According to r2SCAN+SOC, Ba3SnS4 [Pmm2] has a heat of formation of -1.93 eV atom⁻¹.